Simulation summary

Hg2SeS (C2/m) by r²SCAN+SOC (remark: doubtful: it includes the strain energy of another functional's geometry) → formation energy -0.2 eV per atom
NbZn2 (I4/mmm) by HSE → formation energy -0.1 eV per atom
Ba2Sr2Bi2O (I4/mmm) by r²SCAN+rVV10 → formation energy -1.6 eV per atom
Cs3Au2I (P4/mmm) by SevenNet-0 (machine-learned potential) → formation energy -0.8 eV per atom
HfTaWMo (Pmmm) by vdW-DF2 → formation energy 0.0 eV per atom
NaAg2ScCl6 (R-3) by r²SCAN+D3(BJ)-ATM → formation energy -1.7 eV per atom
Nb2Zr4B3C (C2) by LDA (remark: doubtful: it includes the strain energy of another functional's geometry) → formation energy -0.4 eV per atom
IrAgCu2Al4 (Cmm2) by WC (remark: doubtful: it includes the strain energy of another functional's geometry) → formation energy -0.3 eV per atom
InNi2Sn (P4/mmm) by r²SCAN → formation energy 0.0 eV per atom
Nb4AuAlC2 (P-6m2) by GGA-PBEsol → formation energy -0.5 eV per atom
Mo3PtSe8 (R-3) by LDA (remark: doubtful: it includes the strain energy of another functional's geometry) → formation energy -0.2 eV per atom
LaGaSe2 (P21) by GGA-PBEsol → formation energy -1.4 eV per atom
Ag2CdSiSTe3 (Cm) by TM → formation energy -0.1 eV per atom
Mg2ZnCo2O5 (Imm2) by r²SCAN → formation energy -1.9 eV per atom
HfNiCu (I4mm) by HSE → formation energy -0.3 eV per atom
HfTaNbC3 (P-3m1) by HSE → formation energy -0.9 eV per atom
Sr3SSe2 (Immm) by GGA-PBEsol → formation energy -2.1 eV per atom
Sb2Se3 (P-3m1) by r²SCAN+D3(BJ) → formation energy -0.3 eV per atom [experiment: Sb2Se3 (Pnma): formation enthalpy -128.7 kJ/mol (298.15 K, weighted average of two determinations, calorimetry)]
CaSi2Al2 (P4/nmm) by r²SCAN+SOC → formation energy -0.2 eV per atom
β-SrCN2 (R-3m) by PET-OMat-S (machine-learned potential) → formation energy -0.9 eV per atom [experiment: SrCN2 (phase not stated): formation enthalpy -72.5 kcal/mol, or -0.786 eV/atom (298 K)]
Sr3As2 (P-3m1) by RPA@r²SCAN (remark: doubtful: it includes the strain energy of another functional's geometry) → formation energy -1.3 eV per atom [experiment: Sr3As2 (phase not stated): formation enthalpy -147.3 kcal/mol (298 K)]
YAg4Zn2 (I4/mmm) by AM05 (remark: doubtful: it includes the strain energy of another functional's geometry) → formation energy -0.2 eV per atom
Hf3TiGe2 (Fmm2) by HSE → formation energy -0.7 eV per atom
W2P3 (P63/mmc) by vdW-DF-cx → formation energy -0.2 eV per atom
Y2ZnC (P63/mmc) by r²SCAN → formation energy -0.3 eV per atom
Ta2HfAl9 (Fmmm) by HSE (remark: doubtful: it includes the strain energy of another functional's geometry) → formation energy -0.4 eV per atom
Sr6AgN (C2/m) by r²SCAN → formation energy -0.3 eV per atom
Y2AgO2 (I4/mmm) by r²SCAN → formation energy -2.7 eV per atom
InGa4As3NSb (Cm) by r²SCAN+SOC (remark: doubtful: it includes the strain energy of another functional's geometry) → formation energy -0.3 eV per atom
Hf2ZrSnSe8 (C2/m) by r²SCAN (remark: doubtful: it includes the strain energy of another functional's geometry) → formation energy -1.2 eV per atom
Ba3SiSe5 (I4/mcm) by r²SCAN+D3(BJ) → formation energy -1.9 eV per atom
CdRhNiHg (F-43m) by HSE → formation energy 0.0 eV per atom